DFT results

Crystal	Symmetry	Method	Result	experiment
GaGe2As	R3m, no. 160	r2SCAN+D4	V/N 22.6 Å³ per atom	-
ZnZrS2Cl2	P-3m1, no. 164	r2SCAN+D4	average electron effective mass 0.74 m_0	-
KLiSiF6	F-43m	r2SCAN+rVV10	V/N 12.0 Å³ per atom	-
RbBr2F	P4/mmm, no. 123	r2SCAN with independent particles and HSE06's gap	IPA optical dielectric constant 3.36; polarization anisotropy of the absorption onset 1.29 eV; maximum theoretical power conversion efficiency (PCE) of a solar absorber layer 500 nm thick 0.6 %; absorption coefficient at 589 nm 0.00 per μm	-
PtB	P-3m1, no. 164	r²SCAN	mass density 14.73 g cm⁻³; decomposition energy (negative if stable) 9 meV/atom; atomization energy per atom 6.14 eV per atom; Fermi-level density of states 0.08 per eV per atom	PtB (P63/mmc): density 17.253 g/cm³ (X-ray)
Na6CdO4	P63mc, no. 186	r²SCAN	total magnetic moment per atom 0.00 μB per atom	-
ScMgRhPt	P42/mmc, no. 131	r²SCAN	V/N 16.1 Å³ per atom	-
ThBeGe	P63/mmc, no. 194	r²SCAN	intrinsic resistivity at 300 K 13.6 uOhm cm	-
NbO2F	Cc, no. 9	r2SCAN+rVV10	min. optical phonon freq. 74 cm-1; highest phonon frequency at Γ with the non-analytical term correction 973 cm-1; total bandwidth of hyperbolic dispersion 800 cm-1	-
Mg2Hg3(AsO4)2	P-1, no. 2	r2SCAN+rVV10	calculated electronic band gap 1.66 eV	-
RbInSi2S6	I4/mcm	r²SCAN	mass density 2.51 g cm⁻³; decomposition energy (negative if stable) 26 meV/atom; atomization energy per atom 3.95 eV per atom	-
RbSrBi	P4/nmm, no. 129	HSE	calculated E_g^dir 1.29 eV	-